Simulation summary

Hf2N (P42/mnm); DFT-r2SCAN; magnetic moment: 0.00 μB per atom